Calculated properties

With HSE, we obtain for a neutral silicon self-interstitial (Si$_\text{i}$) in Sr$_9$CaSi$_6$ (C2/m, No. 12) (periodic cell with 32 atoms) a D(E) averaged from about 0.4 eV below to about 0.4 eV above E$_F$ of 0.380 states/eV per atom. With r2SCAN+SOC, we obtain for Pt$_3$Cu$_7$ (P-1, No. 2) a D(E) averaged from about 0.4 eV below to about 0.4 eV above E$_F$ of 0.467 states/eV per atom. Calculations on MgHfZr6 (P4/mmm) with r2SCAN-L yield a D(E) averaged from about 0.4 eV below to about 0.4 eV above E$_F$ of 1.234 states/eV per atom. With r2SCAN+SOC, we obtain for Sc$_4$Ga$_3$Ge (Pmm2, No. 25) a D(E) averaged from about 0.4 eV below to about 0.4 eV above E$_F$ of 0.660 states/eV per atom. With r2SCAN+rVV10, we obtain for TaSn$_3$Te$_4$S$_2$Se$_2$ (Pm, No. 6) a D(E) averaged from about 0.4 eV below to about 0.4 eV above E$_F$ of 0.282 states/eV per atom and a TaSn$_3$S$_6$Se$_2$–TaSn$_3$Te$_6$Se$_2$ mixing energy (Pm endmembers as reference) of 10.46 meV atom⁻¹. Calculations on a gold-on-copper substitution (Au$_\text{Cu}$) in CuAl$_5$ (P-3m1, No. 164) (on 1 of 4 sublattice sites) with rev-vdW-DF2 yield a D(E) averaged from about 0.4 eV below to about 0.4 eV above E$_F$ of 0.397 states/eV per atom. Calculations on Ti$_5$TaIr$_2$ (P-4m2, No. 115) with optB86b-vdW yield a D(E) averaged from about 0.4 eV below to about 0.4 eV above E$_F$ of 1.197 states/eV per atom. With r²SCAN, we obtain for Hf$_2$Ti$_3$C$_4$ (C2/m, No. 12) a D(E) averaged from about 0.4 eV below to about 0.4 eV above E$_F$ of 0.257 states/eV per atom. With r2SCAN+rVV10, we obtain for a neutral Mn-on-Pt antisite (next to 1 Mn and 11 Pt) in MnPt8 (I4/mmm) (27-atom cell) a D(E) averaged from about 0.4 eV below to about 0.4 eV above E$_F$ of 0.963 states/eV per atom, a DOS spin polarization near E$_F$ of 21.19 % and a max. atomic spin moment m$_s$ of 4.134 μB. With AM05, we obtain for V5Sn (Cmmm) a D(E) averaged from about 0.4 eV below to about 0.4 eV above E$_F$ of 0.982 states/eV per atom. With GGA-PBEsol, we obtain for a neutral Y vacancy in Mg8YZn4 (C2/m) (52-atom cell) a D(E) averaged from about 0.4 eV below to about 0.4 eV above E$_F$ of 0.371 states/eV per atom. With vdW-DF2, we obtain for the neutral zirconium vacancy (V$_\text{Zr}$) in Zr$_4$MoIr$_3$ (I4/mmm, No. 139) (periodic cell with 32 atoms) a D(E) averaged from about 0.4 eV below to about 0.4 eV above E$_F$ of 0.489 states/eV per atom. With r²SCAN, we obtain for the neutral silver vacancy (V$_\text{Ag}$) (10-fold site) in Ag$_5$Ge$_2$O$_6$ (P-31m, No. 162) (periodic cell with 39 atoms) a D(E) averaged from about 0.4 eV below to about 0.4 eV above E$_F$ of 0.124 states/eV per atom. Calculations on Mn$_2$Al$_3$Ga$_3$ (C222, No. 21) with GGA-PBEsol yield a D(E) averaged from about 0.4 eV below to about 0.4 eV above E$_F$ of 0.433 states/eV per atom, a DOS spin polarization near E$_F$ of 16.66 %, a G$_{Hill}$ of 65.24 GPa, an E$_{Hill}$ of 164.9 GPa, a maximum phonon frequency at Γ (simulation cell) of 409.8 cm⁻¹ and a max. atomic spin moment m$_s$ of 1.960 μB. Calculations on a neutral Ta-on-Ru antisite (next to 4 Nb, 6 Ru and 4 Ta) in Ta2Nb3Ru5 (P2/m) (30-atom cell) with HSE yield a D(E) averaged from about 0.4 eV below to about 0.4 eV above E$_F$ of 0.540 states/eV per atom. With HSE, we obtain for Ge substituting for C (next to 1 Nb and 3 Ta) in Ta2NbSiC4 (P3m1) (1 in 16) a D(E) averaged from about 0.4 eV below to about 0.4 eV above E$_F$ of 0.301 states/eV per atom. Calculations on ZrTiV$_3$Ir (R3m, No. 160) with r²SCAN yield a D(E) averaged from about 0.4 eV below to about 0.4 eV above E$_F$ of 0.714 states/eV per atom, a G$_{Hill}$ of 77.92 GPa, an E$_{Hill}$ of 206.0 GPa, a Zr$_2$V$_3$Ir–Ti$_2$V$_3$Ir mixing energy (R-3m endmembers as reference) of 8.403 meV atom⁻¹, a Poisson's ratio (Voigt–Reuss–Hill average) of 0.322 and a longitudinal wave speed c$_L$ in a polycrystal of 5.895 km s⁻¹. Calculations on the neutral tungsten vacancy (V$_\text{W}$) (site 1 of 2) in TaW$_3$S$_8$ (Imm2, No. 44) (periodic cell with 24 atoms) with r2SCAN+D3(BJ) yield a D(E) averaged from about 0.4 eV below to about 0.4 eV above E$_F$ of 0.334 states/eV per atom. Calculations on PdNi7 (P4/mmm) with GGA-PBEsol yield a D(E) averaged from about 0.4 eV below to about 0.4 eV above E$_F$ of 1.507 states/eV per atom, a DOS spin polarization near E$_F$ of -63.73 %, a G$_{Hill}$ of 99.73 GPa, an E$_{Hill}$ of 260.6 GPa, an elastic stiffness c11 of 376.2 GPa and an elastic stiffness c12 of 117.6 GPa. With GFN1-xTB (tight binding), we obtain for ZrS (P4/nmm, No. 129) a D(E) averaged from about 0.4 eV below to about 0.4 eV above E$_F$ of 3.295 states/eV per atom. Calculations on a zirconium-on-tungsten substitution (Zr$_\text{W}$) in beta-WB (on 1 of 14 sublattice sites) with r²SCAN yield a D(E) averaged from about 0.4 eV below to about 0.4 eV above E$_F$ of 0.350 states/eV per atom. With r2SCAN+rVV10, we obtain for a phosphorus-on-oxygen substitution (P$_\text{O}$) (next to 2 Ca and 3 Ti) in CaTi$_2$O$_4$ (Cmcm, No. 63) (on 1 of 24 sublattice sites) a D(E) averaged from about 0.4 eV below to about 0.4 eV above E$_F$ of 0.413 states/eV per atom. With PBEsol+SOC, we obtain for Gd3S4 (I-43d) a D(E) averaged from about 0.4 eV below to about 0.4 eV above E$_F$ of 1.770 states/eV per atom, a max. atomic spin moment m$_s$ of 6.561 μB and a magnitude of the largest atomic orbital magnetic moment of 0.301 μB. Calculations on TiCoNiZn (I-4m2, No. 119) with mBEEF yield a D(E) averaged from about 0.4 eV below to about 0.4 eV above E$_F$ of 0.525 states/eV per atom. Calculations on a phosphorus-on-arsenic substitution (P$_\text{As}$) (3-fold site) in MoNiAs (P-62m, No. 189) (on 1 of 9 sublattice sites) with HSE yield a D(E) averaged from about 0.4 eV below to about 0.4 eV above E$_F$ of 0.508 states/eV per atom. Calculations on Pd$_2$InGa (P4/mmm, No. 123) with HSE yield a D(E) averaged from about 0.4 eV below to about 0.4 eV above E$_F$ of 0.269 states/eV per atom. Calculations on TaNbC$_2$ (R-3m, No. 166) with TPSS yield a D(E) averaged from about 0.4 eV below to about 0.4 eV above E$_F$ of 0.347 states/eV per atom. Calculations on a gold-on-silver substitution (Au$_\text{Ag}$) (next to 8 Ag and 4 Al) in Ag$_3$Al (C2/c, No. 15) (on 1 of 24 sublattice sites) with GGA-PBEsol yield a D(E) averaged from about 0.4 eV below to about 0.4 eV above E$_F$ of 0.282 states/eV per atom. Calculations on a neutral Sn-on-Al antisite (4-fold site) in BaAl2Sn2 (P4/nmm) (30-atom cell) with r²SCAN yield a D(E) averaged from about 0.4 eV below to about 0.4 eV above E$_F$ of 0.337 states/eV per atom. Calculations on neutral antisite tellurium on the bismuth sublattice (Te$_\text{Bi}$) in Pt$_2$BiTe$_3$ (P-3m1, No. 164) (periodic cell with 36 atoms) with AM05 yield a D(E) averaged from about 0.4 eV below to about 0.4 eV above E$_F$ of 0.425 states/eV per atom. With r2SCAN+rVV10, we obtain for Co substituting for Ir in SrCaIr2Si2 (P4mm) (1 in 8) a D(E) averaged from about 0.4 eV below to about 0.4 eV above E$_F$ of 0.446 states/eV per atom. With GGA-PBEsol, we obtain for the neutral magnesium vacancy (V$_\text{Mg}$) (site 2 of 4) in Mg$_9$In$_2$Sn (P4/mmm, No. 123) (periodic cell with 24 atoms) a D(E) averaged from about 0.4 eV below to about 0.4 eV above E$_F$ of 0.421 states/eV per atom.